Computed values

r²SCAN run on RhSi (rhodium silicide) (Pnma), diffusion of interstitial Cr, lattice constants ordered as b < a < c finished: Bader charge of Cr (at the transition state) = 0.84 e, magnetic moment of Cr (at the transition state) = 2.98 μB, relaxation volume (at the transition state) = 18.3 Å³, shortest Cr-Si distance (at the transition state) = 2.37 Å, shortest Cr-Rh distance (at the transition state) = 2.42 Å